Computed values

* ordered Ba<sub>0.25</sub>Sr<sub>0.5</sub>Ca<sub>0.25</sub>O (Cmmm, #65), -2.4% biaxial strain in the (001) plane: LDA energy relative to the unstrained cell 12.40 meV/atom, mean in-plane stress, positive in tension -5.158 GPa
* CdPt5P (P4/mmm): PBEsol volume 15.4 Å³ per atom
* TiLa<sub>2</sub>MgO<sub>6</sub> (R-3, #148): PBEsol density 6.191 g/cm³, mean distance to the nearest neighbour 2.044 Å, lattice constant a 5.569 Å, lattice constant c 13.36 Å, mean distance from the Mg site to its 6 nearest neighbours 2.046 Å
* tetragonal zircon bismuth orthovanadate, -0.8% biaxial strain in the (001) plane: HSE06 computed band gap 3.65 eV
* Ni<sub>3</sub>CoF<sub>4</sub>Br<sub>4</sub> (Cm, #8): r2SCAN (remark: not the ground state; doubtful) hole mass (harmonic mean over directions) 4.645 m_e
* MgZnCd3Te5 (P1): r2SCAN bulk modulus 41 GPa
* YIn2S3 (P-3m1): WC bulk modulus 52 GPa
* Co<sub>2</sub>FeSb (I4/mmm, #139): LDA density of states within about 0.2 eV of the Fermi level 1.261 states/eV per atom, mean Fermi velocity 2.167 10⁵ m/s, spin polarisation near the Fermi level -45.05 %, largest spin moment on one atom 2.461 μB